DFT (PBEsol) gives hexagonal Zn<sub>2</sub>PI (P-6m2, #187) a lowest zone-center optical phonon frequency (negative if imaginary) of 11.27 cm^-1. PET-OMat-S+D3(BJ) (machine-learned potential) gives trigonal ordered Cd<sub>0.5</sub>Zn<sub>0.5</sub>Te (P3m1, #156) (at 3 GPa) a lowest zone-center optical phonon frequency (negative if imaginary) of 19.91 cm^-1.